Calculated properties

| Crystal | Space group | Theory | Result |
|---|---|---|---|
| MgIrAs | Pnma | r2SCAN | states at Fermi level with spin-orbit coupling 0.34 per eV per atom |
| TiRe | Pm-3m | r2SCAN | states at Fermi level with spin-orbit coupling 0.68 per eV per atom |
| La2ScIr4Si3 | P-4m2, tetragonal | r2SCAN | states at Fermi level with spin-orbit coupling 0.50 per eV per atom; cohesive energy with spin-orbit coupling 6.20 eV/atom |
| Mg3Pt4Sn | I4/mmm, tetragonal | r2SCAN | states at Fermi level with spin-orbit coupling 0.25 per eV per atom |
| Ca2IrPt3Ge4 | P-4m2 | r2SCAN | states at Fermi level with spin-orbit coupling 0.32 per eV per atom |
| Sr2ZnSn2 | C2/m, monoclinic | r2SCAN | states at Fermi level with spin-orbit coupling 0.10 per eV per atom |
| MnSb3 | Im-3, cubic | r2SCAN+rVV10 | states at Fermi level with spin-orbit coupling 0.43 per eV per atom |
| Hf2AuZn | P4/mmm, tetragonal | r2SCAN | states at Fermi level with spin-orbit coupling 0.60 per eV per atom |